{"formula": "cubic GaP(110)/tetragonal AlInP2(100) [zincblende (110)] heterostructure", "xc": "r²SCAN+rVV10 with HSE06 band edges", "valence offset (film less substrate) [eV]": 0.145, "conduction offset (film less substrate) [eV]": 0.171}